## GaAuHf [F-43m, No. 216], +3% (001) biaxial strain, out-of-plane dimension fixed
GGA-PBEsol results
energy difference ΔE with respect to the unstrained lattice: 29.40 meV atom⁻¹
direction-averaged in-plane stress σip (positive for tension): 7.649 GPa

## GaIn2NaI4 [P2/m, No. 10], uniaxial [001] strain of +0.75%
GGA-PBEsol results
energy difference ΔE with respect to the unstrained lattice: 0.085 meV atom⁻¹
uniaxial stress (tension positive): 0.101 GPa

## Co2TaB2 [I4/mmm, No. 139], -2.25% (110) biaxial strain, out-of-plane dimension fixed
SevenNet-l3i5 (machine-learned potential) results
energy difference ΔE with respect to the unstrained lattice: 22.13 meV atom⁻¹
direction-averaged in-plane stress σip (positive for tension): -17.07 GPa

## AlLiCs2Cl6 [Fm-3m, No. 225], ε_biax = +2.25% in the (111) plane
r²SCAN results
energy difference ΔE with respect to the unstrained lattice: 4.323 meV atom⁻¹
direction-averaged in-plane stress σip (positive for tension): 1.133 GPa

## Sn2Mg2P3As [C2, No. 5], ε_biax = +2.25% in the (001) plane
GGA-PBEsol results
energy difference ΔE with respect to the unstrained lattice: 6.973 meV atom⁻¹
direction-averaged in-plane stress σip (positive for tension): 1.926 GPa

## CuPt-ordered InGaP2 [R3m], +3% biaxial strain in the (10-10) plane, other dimensions held
PET-OMat-S+D3(BJ) (machine-learned potential) results
energy difference ΔE with respect to the unstrained lattice: 20.98 meV atom⁻¹
direction-averaged in-plane stress σip (positive for tension): 4.568 GPa

## PbSn3Cs4Sb4 [P3m1, No. 156], ε_biax = -1.6% in the (10-10) plane
r²SCAN results
energy difference ΔE with respect to the unstrained lattice: 2.420 meV atom⁻¹
direction-averaged in-plane stress σip (positive for tension): -0.576 GPa

## CdMgTe2 [P-4m2, No. 115], ε_biax = -1.5% in the (001) plane
DFT-LDA results
energy difference ΔE with respect to the unstrained lattice: 1.884 meV atom⁻¹
direction-averaged in-plane stress σip (positive for tension): -0.628 GPa

## rhombohedral aluminium carbide, [11-20] axis strained by +3%, remaining dimensions unchanged
GGA-PBEsol results
energy difference ΔE with respect to the unstrained lattice: 9.748 meV atom⁻¹
uniaxial stress (tension positive): 9.025 GPa

## AlInScN3 [P3m1, No. 156], [1-100] axis strained by -2.25%, remaining dimensions unchanged
GGA-PBEsol results
energy difference ΔE with respect to the unstrained lattice: 7.424 meV atom⁻¹
uniaxial stress (tension positive): -9.812 GPa

## SnPbSeS [Pmm2, No. 25], ε_biax = +3% in the (100) plane
r²SCAN results
energy difference ΔE with respect to the unstrained lattice: 11.39 meV atom⁻¹
direction-averaged in-plane stress σip (positive for tension): 1.973 GPa

## IrCdRbBr4Cl2 [C2, No. 5], ε_biax = +3.6% in the (100) plane
optB88-vdW results
energy difference ΔE with respect to the unstrained lattice: 4.542 meV atom⁻¹
direction-averaged in-plane stress σip (positive for tension): 0.613 GPa